Simulation summary

* C54 TiGe2, +0.5% (001) biaxial strain: PBEsol DOS within ~0.2 eV of EF 0.358 states/eV per atom, strain energy 0.535 meV/atom, average in-plane stress (tensile positive) 1.169 GPa
* TaP (space group Pnma, #62): LDA (VWN) DOS within ~0.2 eV of EF 0.324 states/eV per atom
* ScTaO4 (space group C2/m, #12): HSE06 bulk modulus B0 179 GPa
* GdIr2Ga2 (space group I4/mmm): PBEsol transverse acoustic velocity vT in polycrystalline form 2.048 km s⁻¹, θD from the mean sound velocity 263.3 K
* L12 FePt3 (space group Pm-3m, #221), [110] axis strained by +3%, remaining dimensions unchanged: r2SCAN (remark: not the ground state; without LO-TO splitting) highest-frequency Γ mode without LO–TO splitting 179 cm⁻¹
* SrPdO3 (space group P63mc): PBEsol static dielectric constant κ 15.6
* Mo2Pt2Se7Te (space group P3m1): r²SCAN+rVV10 (remark: doubtful: a missing or small moment may come from starting with too little spin, or none) lowest optical-branch frequency at the BZ center (negative for an imaginary mode) 13.10 cm⁻¹
* Ag2CuAl3 (space group Cmmm, #65), using the Ru2CuAl3 cell parameters: PBEsol DOS within ~0.2 eV of EF 0.283 states/eV per atom
* AgGaGeSe4 (space group I-4), +1.2% uniaxial strain along [100]: PET-OMat-S (machine-learned potential) strain energy 0.379 meV/atom, uniaxial stress (+ tensile, − compressive) 0.365 GPa
* YCd2NbO6 (space group R3): SevenNet-l3i5+D3(BJ) (machine-learned potential) volume per atom 13.5 Å3/atom
* AlSiP (space group Cm, #8): PBEsol volume per atom 20.4 Å3/atom
* MgMo2Si2 (space group P4/mbm, #127): HSE06 calculated bandgap energy 0.00 eV
* La2AsTe (space group R-3m, #166), -0.5% (11-20) biaxial strain: PET-OMat-S (machine-learned potential) strain energy 0.530 meV/atom, average in-plane stress (tensile positive) -0.540 GPa
* Pd8Te (space group I4/mmm, #139), uniaxial [001] strain of -2%: vdW-DF2 DOS within ~0.2 eV of EF 1.003 states/eV per atom
* MoNi2 (space group P6/mmm): r²SCAN+rVV10 DOS within ~0.2 eV of EF 0.799 states/eV per atom, mean carrier speed at the Fermi energy 4.359 10⁵ m/s
* LiNbO3-type ZnTiO3 (space group R3c, #161): HSE06 volume per atom 10.2 Å3/atom
* Z-phase TaCrN (space group P4/nmm): PBEsol second-order elastic constant C33 558.3 GPa, second-order elastic constant C44 137.8 GPa, Poisson's ratio (Voigt–Reuss–Hill average) 0.258, longitudinal wave velocity of the polycrystalline aggregate 6.757 km s⁻¹, transverse acoustic velocity vT in polycrystalline form 3.861 km s⁻¹, θD from the mean sound velocity 576.7 K
* W2Ru (space group Cmmm, #65): PBEsol DOS within ~0.2 eV of EF 0.771 states/eV per atom, Drude ħω_p (rms average over x, y and z) 4.441 eV, ρ0λ averaged over transport directions 10.63 10⁻¹⁶ Ω m²
* ZrHfTiO (space group Immm, #71): PBEsol E_f -1.48 eV per atom
* Sr3Bi2Se6 (space group R-3m), -1.5% uniaxial strain along [1-100], other dimensions held: r²SCAN+D3(BJ) average nearest-neighbor distance 2.985 Å, minimum first-shell coordination distance d_min of Sr 3.055 Å, longest center-to-vertex distance in the Sr coordination polyhedron 3.080 Å
* In2Al3PAs4 (space group I-4m2, #119), external pressure of 6 GPa: HSE06 calculated lowest direct bandgap 1.927 eV
* HfIr2In (space group P4/mmm, #123): PBEsol DOS within ~0.2 eV of EF 0.332 states/eV per atom, mean carrier speed at the Fermi energy 5.974 10⁵ m/s, shear modulus (VRH average) 89.62 GPa, E_Hill 236.8 GPa, second-order elastic constant C11 301.8 GPa, second-order elastic constant C12 166.9 GPa
* Al3Ni2 (space group Cmmm, #65): RPA@r²SCAN (remark: doubtful: it includes the strain energy of another functional's geometry) E_f -0.49 eV per atom; vs measured: Al3Ni2 (hexagonal, P-3m1): formation enthalpy = -282.4 kJ/mol (298 K)
* YMoO4 (space group C2/c): HSE03 (remark: doubtful) calculated bandgap energy 0.75 eV